Computed values

We ran HISS on FeNi7 [P-6m2] and found that its calculated band-gap energy is 0.00 eV.
We ran HSE06+D3 on Hf2Sn3S2Se8 [P3m1] (+3% biaxial strain in the (0001) plane) and found that its calculated band-gap energy is 1.42 eV.
We ran HSE06 on La2NiGaO6 [C2/m] (spins alternating (110) planes) and found that its calculated band-gap energy is 2.06 eV.
When hexagonal Sb2Te [P-3m1] (-3% uniaxial strain along [11-20]) is calculated with HSE06+D3(BJ), the calculated band-gap energy is 0.00 eV.